compound & symmetry & case & method & remark & result \\
\hline
VPd3 & Pm-3m & - & LDA & - & heat of formation -0.24 eV/atom \\
Ti$_3$Nb$_2$Al$_2$(0001) surface & R$\bar{3}$m & slab thickness = 13.3 Å & PET-OMAD-S (machine-learned potential) & - & E$_{surf}$ 2.49 J/m^2 \\
In$_4$GaAlN$_6$ & R3 & neutral indium monovacancy (V$_{In}$) (site 2 of 2), periodic cell with 24 atoms & GGA-PBEsol & - & total magnetic moment per cell 2.999 Bohr magnetons; largest atomic spin magnetic moment 0.522 Bohr magnetons \\
YCu$_3$Al$_2$ & Cmmm & zirconium-on-yttrium substitution (Zr$_{Y}$), 1/6 substitution & GGA-PBEsol & - & N(E) within ~0.4 eV of E$_F$ 0.391 states/eV per atom \\
ScGeSb$_3$Te$_7$ & P3m1 & - & HSE & - & calculated largest gap near E$_F$ 0.606 eV; calculated HOMO-LUMO gap 0.606 eV \\
YScIn2N4 & P21/m & - & GGA-PBEsol & - & shear modulus (VRH average) 104.8 GPa; isotropic Young's modulus in the Voigt–Reuss–Hill (VRH) scheme 263.6 GPa; Poisson's ratio (Hill) 0.258; longitudinal sound velocity v$_l$ (polycrystalline) 6.828 km s⁻¹; aggregate shear-wave velocity V$_S$ 3.901 km s⁻¹ \\
Mg$_3$Ir$_2$CuIn$_3$(10$\bar{1}$0) surface & P$\bar{6}$2m & slab thickness = 19.8 Å & HSEsol & - & electron work function 4.21 eV \\
HgGa2Se2 & - & (010) film, about 9 Å thick ({11-20} on the underlying hexagonal axes) & TASK & - & EA 3.55 eV \\
hexagonal diamond Si & P63/mmc & Nb substituting for Si, 1 in 36 & PBEsol+SOC & - & total magnetic moment per cell 0.993 Bohr magnetons; largest atomic spin magnetic moment 0.569 Bohr magnetons; largest magnitude of the atomic orbital moment μ$_L$ 0.015 Bohr magnetons \\
Sc$_5$Co$_4$Cu(110) surface & P4/mmm & slab thickness = 6.5 Å & optB88-vdW & doubtful: it includes the strain energy of another functional's geometry & E$_{surf}$ 1.93 J/m^2 \\
monazite-type PbSeO$_4$(001) surface & - & slab thickness = 10.5 Å & r2SCAN+rVV10 & - & E$_{surf}$ 0.43 J/m^2 \\
Ca2CuNiSi4 & Imm2 & - & SOGGA & doubtful: it includes the strain energy of another functional's geometry & energy relative to the composition-weighted average of CaNiSi$_2$ and CaCuSi$_2$ in their P63/mmc forms -9.889 meV/atom \\
KNaC$_2$(010) surface & Pnma & slab thickness = 13.6 Å & r²SCAN & - & EA 0.75 eV \\
CaV2O6 & C2/m & Nb substituting for V, 1 in 6 & r²SCAN & doubtful: it includes the strain energy of another functional's geometry & ΔE$_{sub}$ -0.98 eV \\
Cs$_2$NiCl$_5$ & I4mm & - & SOGGA & - & hole effective mass (harmonic mean over directions) 1.850 m_0; shear modulus (VRH average) 6.05 GPa; isotropic Young's modulus in the Voigt–Reuss–Hill (VRH) scheme 15.42 GPa; elastic stiffness c11 17.48 GPa; elastic stiffness c12 6.61 GPa; elastic stiffness c13 8.95 GPa \\
Ti$_4$WN$_5$ & Fmmm & - & r²SCAN & - & N(E) within ~0.4 eV of E$_F$ 0.451 states/eV per atom \\